formula, symmetry, functional, N(E_F) [per eV per atom]
Sc2Pd9Ag, P4/mmm, DFT-r2SCAN, 0.85
Ti3BiH, Pm-3m, DFT-r2SCAN, 0.62
Y11Mg9Pd4, Cmmm, DFT-r2SCAN, 0.88
La2Pt4Al3Ge, P-4m2, DFT-r2SCAN, 0.53
Sc3As2, P4/m, DFT-r2SCAN, 0.66
Mn2NiAl, F-43m, DFT-r2SCAN, 0.49
Pd2Ga, Pnma, DFT-r2SCAN, 0.40
Sr7YbIr2O12, R32, DFT-r2SCAN, 0.39